Computed values

compound & system & method & remark & result \\
\hline
unsupported (211) nanosheet comprising 2 cationic layers of antipolar Pbca-ZrO2 & clean slab, indexed to a 10.1 × 5.3 × 5.1 Å bulk cell & PBEsol on r2SCAN+rVV10 geometries & not checked against measurements; it may have no barrier to the lower form; only metastable & γ_surf (mean of both faces) 1.2 J/m2; E_rel (reference: bulk monoclinic P21/c) 886.0 meV per cation; magnitude of the vacuum-level offset between the two faces 0.00 eV \\
non-crystalline In–Ga–Zn oxide with [In]:[Ga]:[Zn] = 3:1:1 & O atom (bonded to 4 In; to 3 In without the defect; 3.36 Å from the defect) at interstitial H (charge -1; as a hydroxyl; nearest metals In at 2.7 Å, In at 2.8 Å, In at 2.9 Å, Ga at 2.9 Å and Zn at 3.1 Å) & DFT-r2SCAN & such values missed their lab check; a learned potential made the glass; it may ionize in a larger cell; metals trap two of the electrons, and in HSE06 such forms are almost never as stable as charge +1; includes a lasting rearrangement of the glass & ¹⁷O quadrupolar coupling constant C_Q -1.95 MHz; asymmetry η_Q of the quadrupole coupling tensor 0.16 \\
the gas-phase dissociative ionization e⁻ + La(SH)3 → La(SH)2⁺ + SH + 2 e⁻ & - & ωB97M-V//ωB97X-D3(BJ) & not checked against measurements & thermochemical threshold at 0 K 9.70 eV \\
gas-phase DEA reaction MoH(CO) + e⁻ → Mo(CO) + H⁻ & - & PBE0-D3(BJ)//ωB97X-D3(BJ) & not checked against measurements & thermochemical threshold at 0 K 2.09 eV \\